[GGA-PBEsol] corundum V2O3 (space group R-3c), +0.75% biaxial strain in the (0001) plane: strain normal to the (0001) plane = -0.718 %
[GGA-PBE] HgZrNSb (space group P3m1, no. 156) (remark: doubtful): lattice constant c = 5.853 Å, mean distance from the Zr site to its first shell of neighbours = 1.863 Å
[GGA-PBE] Al2SeS (space group R3m, no. 160): mean electron mass = 0.49 m_e
[PBE+U] NiSb2VO6 (space group P21/c, no. 14): net moment = 0.30 μB/atom
[LDA+U] CdSnMoO6 (space group P312, no. 149): calculated smallest direct gap = 2.289 eV
[GGA-PBE] CoTe (space group P63/mmc), -0.75% biaxial strain in the (0001) plane (remark: without LO-TO splitting): top optical phonon = 219 cm-1
[r2SCAN+D3(BJ)] Ga5As2Sb3 (space group R3m, no. 160), -3% [0001] uniaxial strain: volume = 25.6 Å³/atom
[MACE-MPA-0+D3(BJ) (machine-learned potential)] As4OSe4Te (space group Cm, no. 8): volume = 23.4 Å³/atom